formula & space group & case & functional & remark & surface energy [J/m2] \\
\hline
Fe$_{2}$Co$_{2}$Ni(11-20) slab & R3m, No. 160 & 7.4 Å thick layer & EAM (force field) & - & 2.02 \\
Y$_{2}$NiAl$_{4}$Si$_{2}$(001) slab & I4/mmm, No. 139 & 9.5 Å thick layer & vdW-DF2 & doubtful: it includes the strain energy of another functional's geometry & 1.09 \\